HSE06+D3 gives a sheet of LiH2N [C2/c] (2 layers) an average electron effective mass of 0.67 m_e.
r²SCAN+D3(BJ) predicts that Hf substituting for Ta in 1T-TaS2 [P-3m1] (1 in 9) has an electronic density of states near the Fermi level (within about 0.4 eV) of 0.440 states/eV per atom.
rVV10 gives a neutral vacant Se site (Va_Se) (site 8 of 8) in TaWMo₂Se₈ [Cm] (24-atom supercell, referenced to the pure elements) an E_form of 2.61 eV.
vdW-DF-cx gives Se-site Te (Te_Se) (next to 2 Ir and 1 Ni) in IrNiSe₄ [C2/m] (site fraction 1/24) an electronic density of states near the Fermi level (within about 0.4 eV) of 0.477 states/eV per atom.
PBEsol gives the (010) surface of CdHg2S3 [Cc] (12.4 Å film) an ionization potential (IP) of 5.61 eV.
mBEEF gives Co2ZrTi2Ge4 [C2/m] (remark: doubtful: it includes the strain energy of another functional's geometry) a mixing energy relative to Co₂Ti₃Ge₄ and Co₂Zr₃Ge₄ in the C2/m structure of -26.22 meV per atom.
MS-PBEl predicts that Fe₃Ir [Pmmn] (remark: doubtful: it includes the strain energy of another functional's geometry) has a formation energy of 0.04 eV/atom.
HSE06 predicts that Sr₂AlGeP [P2₁/m] has a theoretical largest spacing between adjacent energy levels near the Fermi level of 0.708 eV and a theoretical energy gap between occupied and unoccupied states of 0.708 eV.
CAM-B3LYP predicts that F-site O (O_F) in KAgF₄ (potassium tetrafluoroargentate) [I4/mcm] (12.5% O-doped) has a theoretical energy gap between occupied and unoccupied states of 6.339 eV, a net spin magnetic moment per cell of 1 μB and a maximum atom-resolved spin moment of 0.833 μB.
r²SCAN gives the (10-11) surface of GeSb2Se2Te2 [R-3m] (7.1 Å film) an electronic density of states near the Fermi level (within about 0.2 eV) of 0.365 states/eV per atom.
PET-OMAD-S (machine-learned potential) predicts that In-site Zn (Zn_In) (site 1 of 2) in In₂Al₄N₅As [P3m1] (site fraction 1/6) has an energy of substitution of -0.58 eV.
TM gives BaB₂VO₆ [R3̄] a maximum atom-resolved spin moment of 0.970 μB.
HSE06 predicts that a neutral vacant S site (Va_S) (site 5 of 6) in Zn₄S₃Se [Cm] (32 atoms/cell) has a mean outward relaxation of the nearest neighbours around the defect of -0.107 Å and a displacement d_max of the most displaced host atom of 0.653 Å.
LDA gives Bi substituting for Si in A15 Nb3Si [Pm-3n] (25% Bi) an electronic density of states near the Fermi level (within about 0.4 eV) of 1.030 states/eV per atom.
PET-OMat-S (machine-learned potential) predicts that Be₂Zn₂Te₃S [Cm] has a formation energy of -0.44 eV/atom.
HSE06 predicts that the (110) surface of Au2AgZn [P4/mmm] (4.2 Å film) has a theoretical VBM–CBM gap of 0.00 eV.
DD-r²SCANH gives WAlO4 [C2/m] a theoretical largest spacing between adjacent energy levels near the Fermi level of 2.851 eV and a theoretical energy gap between occupied and unoccupied states of 2.851 eV.
PBEsol predicts that Cd substituting for Ag (next to 7 Ag, 2 Au and 2 Ga) in Au3Ag7Ga [P3] (1 in 21) has an energy of substitution of -0.13 eV.
HSE06 predicts that C-site Si (Si_C) (site 2 of 2) in Nb₄WC₂N₃ [P3m1] (25% Si-doped) has an electronic density of states near the Fermi level (within about 0.4 eV) of 0.232 states/eV per atom.
r²SCAN predicts that the (110) surface of Mg3Ir2Ag [P4/mmm] (11.2 Å film) (remark: doubtful) has an electronic density of states near the Fermi level (within about 0.2 eV) of 0.368 states/eV per atom.
HSE12s gives a (100)-oriented surface of YMoO₃ [Pnma] (t_film = 8.8 Å) (remark: not the ground state) a net magnetization of 0.60 μB per atom.
PBEsol predicts that Y₈CoCu₃S₄ [Cm] has an electronic density of states near the Fermi level (within about 0.4 eV) of 0.637 states/eV per atom and a mixing energy relative to Y₂CuS and Y₂CoS in the Cmcm structure of 6.089 meV per atom.
PBEsol predicts that a (010)-oriented surface of Cs₂SrZn₂S₄ [C2/m] (t_film = 4.1 Å) has an ionization potential (IP) of 3.87 eV.
r²SCAN gives a (001)-oriented surface of TaRh [P4/nmm] (t_film = 6.0 Å) a surface energy per unit area of 3.26 J m⁻².